DFT results

formula  space group  method  remark  result
MnPt3O8  Pmc21  Boltzmann equation in r2SCAN  without scattering by spins  anisotropy factor κ$_{lat}$(max)/κ$_{lat}$(min) at T = 300 K from the BTE with the r2SCAN meta-GGA 2.86; lowest principal lattice thermal conductivity at 300 K from the phonon Boltzmann equation with r2SCAN force constants 26.95 W/m·K; orientationally averaged κ$_{lat}$ at 300 K from r2SCAN 46.6 W/m·K
CsTmCoS3  Cmcm  Boltzmann equation in r2SCAN+rVV10  without scattering by spins  anisotropy factor κ$_{lat}$(max)/κ$_{lat}$(min) at T = 300 K from the BTE with the r2SCAN meta-GGA 4.60; lowest principal lattice thermal conductivity at 300 K from the phonon Boltzmann equation with r2SCAN force constants 1.00 W/m·K; average κ$_{lat}$ (r2SCAN+vdW, 300 K) 2.7 W/m·K
Ra$_{2}$HgSn  #51  Boltzmann equation in r2SCAN  without scattering by electrons; metallic, and in good metals electrons carry most of the heat; the lattice part leaves out scattering by electrons, so may be too high  anisotropy factor κ$_{lat}$(max)/κ$_{lat}$(min) at T = 300 K from the BTE with the r2SCAN meta-GGA 2.62; lowest principal lattice thermal conductivity at 300 K from the phonon Boltzmann equation with r2SCAN force constants 0.22 W/m·K; κ$_{l}$,avg (300 K, phonon BTE, r2SCAN) 0.43 W/m·K
CrRh3O6  Pc  Boltzmann equation in r2SCAN  without scattering by spins  anisotropy factor κ$_{lat}$(max)/κ$_{lat}$(min) at T = 300 K from the BTE with the r2SCAN meta-GGA 1.20; lowest principal lattice thermal conductivity at 300 K from the phonon Boltzmann equation with r2SCAN force constants 34.96 W/m·K; orientationally averaged κ$_{lat}$ at 300 K from r2SCAN 39.2 W/m·K
NiPtS$_{2}$  #84  Boltzmann equation in r2SCAN  without scattering by electrons  anisotropy factor κ$_{lat}$(max)/κ$_{lat}$(min) at T = 300 K from the BTE with the r2SCAN meta-GGA 1.50; lowest principal lattice thermal conductivity at 300 K from the phonon Boltzmann equation with r2SCAN force constants 15.85 W/m·K; orientationally averaged κ$_{lat}$ at 300 K from r2SCAN 21.2 W/m·K
Cu2SiTe3  Cc  Boltzmann equation in r2SCAN+rVV10  -  anisotropy factor κ$_{lat}$(max)/κ$_{lat}$(min) at T = 300 K from the BTE with the r2SCAN meta-GGA 1.07; lowest principal lattice thermal conductivity at 300 K from the phonon Boltzmann equation with r2SCAN force constants 6.78 W/m·K; mean relative phonon linewidth at 300 K (BTE, r2SCAN) 1.22 %; average κ$_{lat}$ (r2SCAN+vdW, 300 K) 7 W/m·K
Mg$_{5}$CdS$_{6}$  #12  Boltzmann equation in r2SCAN  -  anisotropy factor κ$_{lat}$(max)/κ$_{lat}$(min) at T = 300 K from the BTE with the r2SCAN meta-GGA 1.16; lowest principal lattice thermal conductivity at 300 K from the phonon Boltzmann equation with r2SCAN force constants 4.18 W/m·K; mean relative phonon linewidth at 300 K (BTE, r2SCAN) 2.38 %; orientationally averaged κ$_{lat}$ at 300 K from r2SCAN 4.4 W/m·K
Gd$_{4}$Al$_{4}$O$_{11}$  #6  Boltzmann equation in r2SCAN  without scattering by spins  anisotropy factor κ$_{lat}$(max)/κ$_{lat}$(min) at T = 300 K from the BTE with the r2SCAN meta-GGA 1.23; lowest principal lattice thermal conductivity at 300 K from the phonon Boltzmann equation with r2SCAN force constants 6.58 W/m·K; orientationally averaged κ$_{lat}$ at 300 K from r2SCAN 7.22 W/m·K
VW$_{6}$O$_{12}$  #1  Boltzmann equation in r2SCAN  without scattering by spins  anisotropy factor κ$_{lat}$(max)/κ$_{lat}$(min) at T = 300 K from the BTE with the r2SCAN meta-GGA 1.54; lowest principal lattice thermal conductivity at 300 K from the phonon Boltzmann equation with r2SCAN force constants 7.61 W/m·K; κ$_{l}$,avg (300 K, phonon BTE, r2SCAN) 9.07 W/m·K; direction-averaged κ$_{L}$ (r2SCAN, 300 K, 50 nm grains) 3 W/m·K
FeAlN2  P-4m2  Boltzmann equation in r2SCAN  without scattering by spins  anisotropy factor κ$_{lat}$(max)/κ$_{lat}$(min) at T = 300 K from the BTE with the r2SCAN meta-GGA 1.68; lowest principal lattice thermal conductivity at 300 K from the phonon Boltzmann equation with r2SCAN force constants 51.33 W/m·K; κ$_{l}$,avg (300 K, phonon BTE, r2SCAN) 74.68 W/m·K
Y$_{3}$RuO$_{6}$  #148  Boltzmann equation in r2SCAN  without scattering by spins  anisotropy factor κ$_{lat}$(max)/κ$_{lat}$(min) at T = 300 K from the BTE with the r2SCAN meta-GGA 1.34; lowest principal lattice thermal conductivity at 300 K from the phonon Boltzmann equation with r2SCAN force constants 6.23 W/m·K; κ$_{l}$,avg (300 K, phonon BTE, r2SCAN) 7.64 W/m·K
LuCuZnAs$_{2}$  #10  Boltzmann equation in r2SCAN  without scattering by electrons  anisotropy factor κ$_{lat}$(max)/κ$_{lat}$(min) at T = 300 K from the BTE with the r2SCAN meta-GGA 1.72; lowest principal lattice thermal conductivity at 300 K from the phonon Boltzmann equation with r2SCAN force constants 1.75 W/m·K; κ$_{l}$,avg (300 K, phonon BTE, r2SCAN) 2.59 W/m·K